Simulation summary

With r²SCAN ΔSCF on r²SCAN+rVV10 geometries, we obtain for a surface Hf atom (bonded to 5 O and N, and to S of the adsorbate; 1.2 Å below the adsorbate-free surface's top heavy atom) beside intact adsorbed EtSH on aminated monoclinic HfO2(001), with 3.8 bridging NH2 and 3.8 bridging OH per nm² (coverage 0.95 per nm²) (remark: its lab check passed, but had no case like this; the surface is metastable, as it has a lower form; its calibration, in a metal, may not carry over; less sure for a transition metal in a compound) a core-level Hf 4f7/2 binding energy (from the vacuum level of the adsorbate-free surface, calibrated to one measured line) of 20.60 eV.